DFT results

crystal  space group  case  method  result
Zr3SiO8  I-42m  (101) surface, ending in O over Zr and O  DFT (r2SCAN)  average surface energy of the two slab faces 1.63 J/m²; position of filled surface states above the valence band edge 0.13 eV; onset of empty surface states below the bulk CB edge 0.32 eV; average tensile surface stress (τ11 + τ22)/2 2.8 N/m
BaRuZn₂Ga(100)  #123  BaZn termination above RuZnGa and, on the other side, RuZnGa termination above BaZn  DFT (r2SCAN)  average surface energy of the two slab faces 1.10 J/m²; average tensile surface stress (τ11 + τ22)/2 1.0 N/m
LaMg₄Pd(100)  #51  Mg termination above Mg and Mg and, on the other side, LaMgPd termination above Mg  DFT (r2SCAN)  average surface energy of the two slab faces 0.98 J/m²; average tensile surface stress (τ11 + τ22)/2 0.6 N/m
VWP4  Cm  (10-1) surface, ending in P over P and W and, on the other side, ending in P over P and V  DFT (r2SCAN)  average surface energy of the two slab faces 1.33 J/m²; average tensile surface stress (τ11 + τ22)/2 1.7 N/m
Ba₆Ni₅O₁₅(101̄1)  #155  BaO termination above Ni and, on the other side, O termination above O and BaNi  r2SCAN+U  average surface energy of the two slab faces 1.01 J/m²; average tensile surface stress (τ11 + τ22)/2 0.6 N/m
Zn₃BeTe₄(110)  #121  ZnBeTe₂ termination above Te and, on the other side, Te termination above 2 Zn  r2SCAN+rVV10  average surface energy of the two slab faces 0.47 J/m²; onset of empty surface states below the bulk CB edge 0.17 eV; average tensile surface stress (τ11 + τ22)/2 0.3 N/m
ZrCuSn₂(001)  #129  2 Sn termination above Zr and, on the other side, Zr termination above Sn  DFT (r2SCAN)  average surface energy of the two slab faces 1.17 J/m²; average tensile surface stress (τ11 + τ22)/2 0.0 N/m
Mg₄ZrAg(001)  #123  Mg termination above Ag and, on the other side, Mg termination above Zr  DFT (r2SCAN)  average surface energy of the two slab faces 0.77 J/m²; average tensile surface stress (τ11 + τ22)/2 0.4 N/m
CdIn₂SnAs₄(001)  #121  half a layer of As termination above CdSn and, on the other side, half a layer of As termination above 2 In  r2SCAN+rVV10  average surface energy of the two slab faces 0.84 J/m²; average tensile surface stress (τ11 + τ22)/2 1.0 N/m
InTe₅(101̄)  #8  half a layer of Te termination above Te and 2 Te and, on the other side, half a layer of Te termination above InTe  r2SCAN+rVV10  average surface energy of the two slab faces 0.36 J/m²; average tensile surface stress (τ11 + τ22)/2 -0.2 N/m
Nd₂CdGe₂(100)  #127  Cd termination above Ge and, on the other side, Ge termination above Nd  DFT (r2SCAN)  average surface energy of the two slab faces 1.10 J/m²; average tensile surface stress (τ11 + τ22)/2 0.5 N/m
Ag₃CrF₇(100)  #8  half a layer of F termination above 2 F and F and, on the other side, half a layer of F termination above F  DFT (r2SCAN)  average surface energy of the two slab faces 0.42 J/m²; average tensile surface stress (τ11 + τ22)/2 0.5 N/m
CsCuUSe₃(001)  #63  Se termination above U and, on the other side, CsCuSe termination above Se  r2SCAN+rVV10  average surface energy of the two slab faces 0.60 J/m²; average tensile surface stress (τ11 + τ22)/2 0.0 N/m
CaNi2Si2  I4/mmm  (001) surface, ending in Si over 2 Ni and, on the other side, ending in Ca over Si  DFT (r2SCAN)  average surface energy of the two slab faces 1.41 J/m²; average tensile surface stress (τ11 + τ22)/2 0.2 N/m
FeNiRh₄Al₂(001)  #123  NiAl termination above 2 Rh and, on the other side, 2 Rh termination above FeAl  DFT (r2SCAN)  average surface energy of the two slab faces 2.51 J/m²; average tensile surface stress (τ11 + τ22)/2 2.5 N/m
La₄As₃(110)  #220  half a layer of As termination above LaAs  r2SCAN+rVV10  average surface energy of the two slab faces 1.13 J/m²; average tensile surface stress (τ11 + τ22)/2 0.3 N/m
LuCr₄Al₈(100)  #139  LuAl₄ termination above Al and, on the other side, Al termination above Al and 4 Cr  DFT (r2SCAN)  average surface energy of the two slab faces 1.51 J/m²; average tensile surface stress (τ11 + τ22)/2 0.9 N/m
W₂B(110)  #140  W termination above 2 B and, on the other side, 2 W termination above W  DFT (r2SCAN)  average surface energy of the two slab faces 3.83 J/m²; average tensile surface stress (τ11 + τ22)/2 3.0 N/m
La₅AuSe₄(011)  #71  Au termination above La and, on the other side, La termination above Se, La, Se, La, Se, La and Se  r2SCAN+rVV10  average surface energy of the two slab faces 1.04 J/m²; average tensile surface stress (τ11 + τ22)/2 0.7 N/m
Cd2SnSiAs4  I-4  (110) surface, ending in CdSiAs2 over As and, on the other side, ending in As over CdSn  r2SCAN+rVV10  average surface energy of the two slab faces 0.73 J/m²; average tensile surface stress (τ11 + τ22)/2 0.8 N/m
CaSc₂TiO₆(112̄0)  #146  O termination above O and O and, on the other side, 2 O termination above O  DFT (r2SCAN)  average surface energy of the two slab faces 1.24 J/m²; position of filled surface states above the valence band edge 0.18 eV; average tensile surface stress (τ11 + τ22)/2 1.6 N/m
Hf₈C₄N(011̄2)  #166  Hf₄C₂ termination above Hf₄C₂N and, on the other side, Hf₄C₂N termination above Hf₄C₂  DFT (r2SCAN)  average surface energy of the two slab faces 2.02 J/m²; average tensile surface stress (τ11 + τ22)/2 2.8 N/m
CaYAgZn(100)  #99  AgZn termination above CaY and, on the other side, CaY termination above AgZn  DFT (r2SCAN)  average surface energy of the two slab faces 1.09 J/m²; average tensile surface stress (τ11 + τ22)/2 0.5 N/m
Ba₃Pt₂O₇(110)  #9  O termination above O and Ba₂Pt₂O₃ and, on the other side, 4 O termination above Pt  DFT (r2SCAN)  average surface energy of the two slab faces 0.92 J/m²; average tensile surface stress (τ11 + τ22)/2 -0.6 N/m